Compound, Symmetry, System, Functional, Remark, Result
trigonal Li2CrO2F, P-3m1, -, WC, not the ground state, largest spin moment on one atom 2.385 μB
rhombohedral ZnAl2SnO6, R3, "Zn_Al× (site 2 of 2), 40-atom host supercell", PBEsol+D3(BJ), -, net spin moment of the cell 0.953 μB; largest spin moment on one atom 0.069 μB
Sc4BBi2, I4/mmm, "(001) surface, 22.4 Å film", DFT-HSE06, -, work function 2.80 eV
orthorhombic lithium tetraselenophosphate, Pmn2_1, -, DFT-PBEsol, -, energy of formation -0.75 eV per atom
Pd4CuSn, C2/m, -, HISS, -, density of states within about 0.4 eV of the Fermi level 0.270 states/eV per atom
Nb2CrMn, Fm-3m, "(110) surface, 8.6 Å film", MGGAC, -, density of states within about 0.2 eV of the Fermi level 0.719 states/eV per atom; spin polarisation near the Fermi level -34.12 %; largest spin moment on one atom 3.294 μB
Ti2VMoC4, R3m, "(11-20) surface, 7.5 Å film", DFT-r2SCAN, -, work function 3.96 eV
tetragonal Ti5Ru3(110) surface, P4/mmm, slab thickness = 10.8 Å, HISS, -, calculated band gap 0.00 eV
trigonal Nb3WMn8, P3m1, "Va_Mn× (site 3 of 4), 36-atom host supercell", HSEsol, -, density of states within about 0.4 eV of the Fermi level 0.807 states/eV per atom
monoclinic Mg3Zn8Al, Cm, "Al_Mg× (next to 1 Al, 3 Mg and 12 Zn), pure-element reservoirs, 36-atom supercell", DFT (LDA), doubtful: it includes the strain energy of another functional's geometry, defect formation energy 0.72 eV
orthorhombic SrCa3Ag4, Pmm2, "Zn_Ag (next to 2 Ag, 6 Ca and 1 Sr), substitution level 1/16", DFT-r2SCAN, -, density of states within about 0.4 eV of the Fermi level 0.547 states/eV per atom
monoclinic tungsten diphosphide, C2/m, "Ag_W, substitution level 1/12", DFT-r2SCAN, -, substitution energy 3.46 eV
Zr15C10N2O3, Cm, close pair, r²SCAN+SOC, doubtful: it includes the strain energy of another functional's geometry, interaction energy of the pair (negative for attraction) 0.082 eV
trigonal CsVS2O8, P-3, -, DFT-r2SCAN, -, calculated widest gap near the Fermi level 1.743 eV; calculated gap between filled and empty levels 0.914 eV
Mn4FeNi5, C2/m, "neutral Ni vacancy (site 3 of 3), 30-atom cell, from the pure elements", DFT-r2SCAN, doubtful: it includes the strain energy of another functional's geometry, defect formation energy 0.77 eV
monoclinic SrIrO4, C2/c, -, MACE-MPA-0 (machine-learned potential), -, bulk modulus 59 GPa
trigonal Ca3PdGa3Ge2, P31m, "Sn_Ge, substitution level 1/6", DFT-PBEsol, -, density of states within about 0.4 eV of the Fermi level 0.352 states/eV per atom
tetragonal TiTa5Ni2, P-4m2, -, DFT-PBEsol, -, density of states within about 0.4 eV of the Fermi level 0.799 states/eV per atom; shear modulus (Hill average) 100.8 GPa; Young's modulus (Hill average) 260.4 GPa; elastic constant C11 420.2 GPa; elastic constant C12 103.9 GPa; elastic constant C13 106.7 GPa
SrTiIr, P4/nmm, "(100) surface, 10.7 Å film", DFT-r2SCAN, -, work function 3.11 eV
tetragonal Y2NiN2(110) surface, I4/mmm, slab thickness = 9.7 Å, DFT-r2SCAN, -, surface energy 1.19 J/m²
tetragonal strontium molybdate(VI), -, "Zn_Mo, substitution level 1/8", vdW-DF-C09, -, net spin moment of the cell 4 μB; largest spin moment on one atom 0.809 μB
Zr3Ni4Si4, Immm, -, DFT-r2SCAN, -, volume 14.2 Å³ per atom
tetragonal europium(II) molybdate(001) surface, I4_1/a, slab thickness = 5.8 Å, DFT-r2SCAN, -, electron affinity 3.43 eV
tetragonal GaAl7P8, P-42m, "Va_Al× (site 2 of 4), 64-atom host supercell", HISS, doubtful, calculated widest gap near the Fermi level 1.333 eV
hexagonal HfPtGa, P-62c, "In_Ga, substitution level 1/12", r²SCAN+SOC, doubtful: it includes the strain energy of another functional's geometry, substitution energy 0.62 eV
trigonal Fe6Co5Ni, P-3m1, -, DFT-r2SCAN, -, bulk modulus 193 GPa
tetragonal Ag2CdSiTe4(100) surface, I-42m, slab thickness = 15.7 Å, DFT-HSE06, -, electron affinity 4.40 eV
hexagonal Ni3AuIn2, P-6m2, "In_Ni×, 36-atom host supercell", DFT-r2SCAN, -, density of states within about 0.4 eV of the Fermi level 0.547 states/eV per atom
tetragonal TaNb6, I4/mmm, "Va_Ta×, Ta-rich limit, 35-atom supercell", DFT-r2SCAN, -, defect formation energy 2.86 eV
AuBiO2, -, "(001)-oriented film, about 12 Å thick, orientation given in the ordered crystal's axes, with antimony in place of the outermost bismuth", DFT-r2SCAN, -, ionization potential 5.39 eV
monoclinic MnFe8Pt2Pd, Pm, "Fe_Pt× (next to 11 Fe and 1 Mn), 24-atom host supercell", WC, not the ground state, density of states within about 0.4 eV of the Fermi level 1.016 states/eV per atom; spin polarisation near the Fermi level -38.69 %; net spin moment of the cell 53.8 μB; largest spin moment on one atom 3.289 μB
orthorhombic InAl2AsSb2(100) surface, Imm2, slab thickness = 10.8 Å, r²SCAN+SOC, doubtful: it includes the strain energy of another functional's geometry, surface energy 0.62 J/m²